Simulation summary

r2SCAN run on B4CaNb, (11-20) surface slab, roughly 8 Å in thickness, outermost Ca sites occupied by Mg finished: theoretical energy band gap = 0.00 eV
HSE06 run on Ge3Ni2O8 (C2/m, no. 12), (110) face, slab thickness = 9.8 Å finished: theoretical energy band gap = 3.59 eV
r2SCAN0 run on GeKRbZn (Amm2, no. 38) finished: theoretical energy band gap = 1.46 eV
HSEsol run on AsPRh (P21/c, no. 14), (110) face, slab thickness = 8.0 Å finished: theoretical energy band gap = 0.00 eV
LDA run on Al2GaPSb2 (Imm2, no. 44), (100) face, slab thickness = 8.4 Å finished: theoretical energy band gap = 0.93 eV
LDA run on MgCdZnTe3 (Imm2), (010) surface, 6.7 Å film finished: theoretical energy band gap = 1.83 eV
HSE06 run on SrTl3 (Pm-3m, no. 221), (111) face, slab thickness = 11.3 Å finished: theoretical energy band gap = 0.00 eV
PBEsol run on AsSr2 (I4/mmm, no. 139), (100) face, slab thickness = 7.1 Å finished: theoretical energy band gap = 0.00 eV